DFT results

carbon ditelluride in P$\bar{3}$m1 | LDA (remark: doubtful: it includes the strain energy of another functional's geometry) | E − E(Ibam): 30.94 meV atom⁻¹